| Formula | Symmetry | System | Method | Remark | Result |
|---|---|---|---|---|---|
| clean (1̄11) face of HfO₂ in the monoclinic phase | - | C atom (bonded to 3 H and C; 2.2 Å above the adsorbate-free surface's top heavy atom; one of 2 alike) of intact adsorbed GaEt3, surface coverage 0.76 nm⁻² | r2SCAN ΔSCF on r2SCAN+rVV10 geometries | not checked against measurements | core-level C 1s binding-energy shift (relative to C bonded to 3 H and C in gaseous GaEt3) -1.04 eV; initial-state part of the C 1s shift (relative to C bonded to 3 H and C in gaseous GaEt3) 0.14 eV; final-state (screening) part of the C 1s shift (relative to C bonded to 3 H and C in gaseous GaEt3) -1.18 eV |
| adsorbate-free W(110) | - | C atom (bonded to 3 C and Ru; one of 2 alike) of intact adsorbed tricarbonyl(2,3-dimethylbutadiene)ruthenium, surface coverage 0.88 nm⁻² | PBEsol ΔSCF on r2SCAN+rVV10 geometries | not checked against measurements; at best metastable, as a reacted form is lower; a charge-transfer final state, so the main line may lie higher | core-level C 1s binding-energy shift (relative to C bonded to 3 C and Ru in gaseous Ru(dmbd)(CO)3, after adding the adsorbate-free surface's work function) -1.14 eV |
| clean NiSi(010) surface (indexed in Pnma with b as the shortest axis) | - | C atom (bonded to 3 H and C; 3.0 Å above the adsorbate-free surface's top heavy atom; one of 2 alike) of intact adsorbed AlEt3, surface coverage 0.89 nm⁻² | RPBE ΔSCF on r2SCAN+rVV10 geometries | not checked against measurements; the thin slab distorts; the surface is metastable, as it has a lower form; at best metastable, as a reacted form is lower | core-level C 1s binding-energy shift (relative to C bonded to 3 H and C in gaseous AlEt3, after adding the adsorbate-free surface's work function) -1.58 eV |
| α-quartz SiO2(0001) with 9.7 geminal silanols per nm² | - | C atom (in C8H26N4Sn; bonded to 3 H and N; one of 8 alike) of reacted Sn(NMe2)4 (turned into C8H26N4Sn (with H2 from the slab, on O)), coverage 0.70 per nm² | HSE06 ΔSCF on r2SCAN+rVV10 geometries | not checked against measurements; other products may be lower | core-level C 1s binding-energy shift (relative to C bonded to 3 H and N in gaseous Sn(NMe2)4) 0.68 eV |
| 4H-SiC slab with SiO₂-covered polar surfaces | - | C atom (bonded to 1 C at 1.38 Å and 2 Si at 1.84 to 1.87 Å; bonded to the added C; 3.3 Å into the 4H-SiC from the interface at the C face (000-1) of 4H-SiC) at interstitial C (charge 0; 2.4 Å into the 4H-SiC from the interface at the C face (000-1) of 4H-SiC) in a stack | PBEsol ΔSCF on HSE06 geometries | atoms' shifts narrowly missed their lab check; one small model of the interface | core-level C 1s binding-energy shift (relative to the mean line inside the 4H-SiC without the defect) 0.38 eV; initial-state part of the C 1s shift (relative to the mean line inside the 4H-SiC without the defect) 0.54 eV; final-state (screening) part of the C 1s shift (relative to the mean line inside the 4H-SiC without the defect) -0.16 eV |
| diamond cubic Si | Fd-3m | In on Si's site next to interstitial C, charge -1, atom: C with 3 Si at 1.76 to 1.78 Å, part of the defect | r2SCAN ΔSCF | such values missed their lab check; one k-point can split like atoms by about 0.3 eV | core-level C 1s binding-energy shift (relative to C on Si's site at charge 0) -2.92 eV; initial-state part of the C 1s shift (relative to C on Si's site at charge 0) -2.90 eV; final-state (screening) part of the C 1s shift (relative to C on Si's site at charge 0) -0.02 eV |
| Ru(0001), with a quarter layer of O in hcp hollows (2×2) | - | C atom (bonded to 3 H and C; one of 3 alike) of intact adsorbed (2,4-dimethylpentadienyl)(ethylcyclopentadienyl)ruthenium, coverage 0.99 per nm² | PBEsol ΔSCF on r2SCAN+rVV10 geometries | not checked against measurements; the hole is probably overscreened in this small cell | core-level C 1s binding-energy shift (relative to C bonded to 3 H and C in gaseous Ru(EtCp)(dmpd), 1.51 Å from its heavy neighbour, after adding the adsorbate-free surface's work function) -0.19 eV |
| amorphous Al2O3 with 7.2 OH per nm² | - | C atom (bonded to O and 3 C) of intact adsorbed tBuOH, coverage 0.90 per nm² | PBEsol ΔSCF on r2SCAN+rVV10 geometries | not checked against measurements; one small patch, and a learned potential made the glass; the surface is metastable, as it has a lower form | core-level C 1s binding-energy shift (relative to C bonded to O and 3 C in gaseous tBuOH) 0.52 eV |
| bare NiAl(110) | - | C atom (bonded to H, N and C; one of 2 alike) of intact adsorbed pyridine, coverage 1.08 per nm² | RPBE ΔSCF on r2SCAN+rVV10 geometries | not checked against measurements | core-level C 1s binding-energy shift (relative to C bonded to H, N and C in gaseous pyridine, after adding the adsorbate-free surface's work function) -1.41 eV |
| adsorbate-free Ir(111) | - | C atom (bonded to H, 2 C and Ru; one of 6 alike) of intact adsorbed RuCp2, surface coverage 0.98 nm⁻² | RPBE ΔSCF on r2SCAN+rVV10 geometries | not checked against measurements; partly dissociated, with a bond stretched by over 18%; at best metastable, as a reacted form is lower | core-level C 1s binding-energy shift (relative to C bonded to H, 2 C and Ru in gaseous RuCp2, after adding the adsorbate-free surface's work function) -0.33 eV |
| clean RuAl(110) slab | - | C atom (bonded to 2 C and N) of intact adsorbed aniline, surface coverage 1.00 nm⁻² | r2SCAN ΔSCF on r2SCAN+rVV10 geometries | not checked against measurements | core-level C 1s binding-energy shift (relative to C bonded to N and 2 C in gaseous aniline, after adding the adsorbate-free surface's work function) -1.26 eV; initial-state part of the C 1s shift (relative to C bonded to N and 2 C in gaseous aniline, after adding the adsorbate-free surface's work function) 1.94 eV; final-state (screening) part of the C 1s shift (relative to C bonded to N and 2 C in gaseous aniline, after adding the adsorbate-free surface's work function) -3.20 eV |
| Al2O3 on 4H-SiC(0001) | - | C atom (bonded to 4 Si at 1.88 to 1.90 Å; 1.5 Å into the 4H-SiC from the interface at the Si face (0001) of 4H-SiC) in a stack | r2SCAN ΔSCF on HSE06 geometries | atoms' shifts narrowly missed their lab check; one small model of the interface | core-level C 1s binding-energy shift (relative to the mean line inside the 4H-SiC) -0.06 eV |
| amorphous InGaZnO₄ surface with OH at an areal density of 6.9 nm⁻² | - | C atom (in C2H6Ga; bonded to 3 H and Ga; one of 2 alike) of reacted GaMe3 (split into C2H6Ga (on O) and CH3 (on Ga)), surface coverage 0.86 nm⁻² | HSE06 ΔSCF on r2SCAN+rVV10 geometries | not checked against measurements; one small patch, and a learned potential made the glass; the surface is metastable, as it has a lower form; other products may be lower | core-level C 1s binding-energy shift (relative to C bonded to 3 H and Ga in gaseous GaMe3) -0.99 eV |
| amorphous Si3N4 with 4.3 NH2 and 4.3 NH per nm² | - | C atom (bonded to H and 2 C; one of 4 alike) of intact adsorbed MgCp2, coverage 0.86 per nm² | HSE06 ΔSCF on r2SCAN+rVV10 geometries | not checked against measurements; one small patch, and a learned potential made the glass; the surface is metastable, as it has a lower form; partly dissociated, with a bond stretched by over 18% | core-level C 1s binding-energy shift (relative to C bonded to H, 2 C and Mg in gaseous MgCp2) -2.76 eV |
| Mo(110), with half a layer of O in threefold hollows (2×1) | - | C atom (bonded to 3 H and C; 3.8 Å above the adsorbate-free surface's top heavy atom) of intact adsorbed acetylacetone (enol), coverage 0.89 per nm² | PBEsol ΔSCF on r2SCAN+rVV10 geometries | not checked against measurements; at best metastable, as a reacted form is lower; the hole is probably overscreened in this small cell | core-level C 1s binding-energy shift (relative to C bonded to 3 H and C in gaseous Hacac, 1.49 Å from its heavy neighbour, after adding the adsorbate-free surface's work function) -0.47 eV |
| bare Co(0001) | - | C atom (in C4H4S; bonded to H, C and S, and to Co of the surface) of reacted thiophene (rearranged), coverage 1.19 per nm² | r2SCAN ΔSCF on r2SCAN+rVV10 geometries | not checked against measurements; other products may be lower | core-level C 1s binding-energy shift (relative to C bonded to H, C and S in gaseous thiophene, after adding the adsorbate-free surface's work function) -1.57 eV; initial-state part of the C 1s shift (relative to C bonded to H, C and S in gaseous thiophene, after adding the adsorbate-free surface's work function) 1.63 eV; final-state (screening) part of the C 1s shift (relative to C bonded to H, C and S in gaseous thiophene, after adding the adsorbate-free surface's work function) -3.20 eV |